Calculations on ordered Cs0.5Na0.5Sn (space group Pbca, no. 61) with r²SCAN yield an average volume per atom of 40.0 Å3/atom.
Calculations on Ca2Fe3O8 (space group P1, no. 1) with r2SCAN+U yield a total magnetic moment per atom of 0.00 Bohr magnetons per atom.
With r²SCAN, we obtain for Na4MnN3 (space group C2/m, no. 12) an average volume per atom of 18.1 Å3/atom.
With r2SCAN+U, we obtain for Ca2FeGaO5 (space group Ima2, no. 46) a density ρ of 4.28 g cm⁻³ and an energy relative to the most stable decomposition products of -9 meV per atom.
With HSE06+D3, we obtain for KNbS2 (space group P6_3/mmc, no. 194) a total magnetic moment per atom of 0.00 Bohr magnetons per atom.
With r2SCAN+rVV10, we obtain for RuV2Cl6 (space group R-3, no. 148) a theoretical smallest valence-to-conduction band separation at the same k-point of 1.74 eV.
With r²SCAN, we obtain for NaAu2TaSe4 (space group P-42m) a total magnetic moment per atom of 0.00 Bohr magnetons per atom.
Calculations on Mn2Ge3O8 (space group C2/m) (start: HSE06) with DFT (HSE06) yield a HSE06 band gap before the G0W0 quasiparticle correction of 3.30 eV.
With r2SCAN+rVV10, we obtain for LiMnTe2 (space group P3m1, no. 156) a density ρ of 4.43 g cm⁻³, an energy relative to the most stable decomposition products of 197 meV per atom, a cohesive energy of 3.06 eV per atom and a density of states at the Fermi level of 0.42 per eV per atom.
Calculations on Cs2HgPb (space group P6_3/mmc, no. 194) with r2SCAN+rVV10 yield a density ρ of 6.37 g cm⁻³, an energy relative to the most stable decomposition products of 69 meV per atom, a cohesive energy of 1.61 eV per atom and a density of states at the Fermi level of 0.15 per eV per atom.
Calculations on Na2MgGeS4 (space group Pc) with HSE06 yield a theoretical smallest valence-to-conduction band separation at the same k-point of 4.08 eV.
With PBE, we obtain for CuMn2SnSe4 (space group I-42m, no. 121) a theoretical bandgap energy of 0.00 eV.
With r²SCAN, we obtain for InTaN2 (space group I-42d) a density ρ of 7.23 g cm⁻³ and a cohesive energy of 5.54 eV per atom.
Calculations on PaHfSe4 (space group P2/m, no. 10) with r²SCAN yield an average volume per atom of 29.3 Å3/atom.
With r²SCAN, we obtain for CuSO4 (copper sulphate) (space group C2/c, no. 15) a largest altermagnetic band splitting of 0.18 eV, an average altermagnetic (AM) splitting of opposite-spin bands of 0.044 eV and a stabilization energy of the best altermagnetic state over the best non-altermagnetic state of 1.0 meV per magnetic atom.
Calculations on K2NiF4 (space group I4/mmm) with r²SCAN yield a maximum on-site magnetic moment of 1.69 Bohr magnetons, a magnetisation μ_0M of 0.00 T and an energy change from FM to the most stable non-FM ordering of -79 meV per magnetic atom. In experiments on it, the ordered moment is 2 μB (K2NiF4 type, for Ni).
With r2SCAN+U, we obtain for MnFeF5 (space group P4/n) a density ρ of 3.59 g cm⁻³.
With r²SCAN, we obtain for TaV2N3 (space group P-6m2, no. 187) a shear modulus G of 258.8 GPa and a Young modulus of 622 GPa.
Calculations on ScMn3B2 (space group P6/mmm, no. 191) with r²SCAN yield a ΔE_f of -0.36 eV per atom.
Calculations on NaCuO (space group I4/mmm, no. 139) with r²SCAN yield a total magnetic moment per atom of 0.00 Bohr magnetons per atom.
With r²SCAN, we obtain for Na2Fe5O9 (space group P-3m1, no. 164) a total magnetic moment per atom of 0.00 Bohr magnetons per atom.
With r2SCAN+U, we obtain for CaFeO(AsO4) (space group C2/c, no. 15) an average volume per atom of 12.2 Å3/atom.
With r²SCAN, we obtain for TaRu (space group P4/mmm) a total magnetic moment per atom of 0.00 Bohr magnetons per atom.
With r²SCAN, we obtain for LiNiP (space group P4/nmm) an average volume per atom of 13.2 Å3/atom.